Compound, Symmetry, Theory, Result
NaAuIn₂, Cmcm, r²SCAN, field gradient Vzz (Na) 0.85 ×10²¹ V/m²; field gradient's asymmetry (Na) 0.72; quadrupole coupling size (Na) 2.14 MHz; highest NQR line (Na) 1.16 MHz; field gradient Vzz (In) -4.82 ×10²¹ V/m²; field gradient's asymmetry (In) 0.56
Ba8IrAg2Au, P2/m, r²SCAN, states at the Fermi level 0.68 per eV per atom
CoPt₇, Fm3̄m, r²SCAN, states at Fermi level with spin-orbit coupling 0.96 per eV per atom; cohesive energy with spin-orbit coupling 5.16 eV/atom
CsCl-type GdRh, -, r²SCAN, nearest neighbours (Gd–Rh) 2.99 Å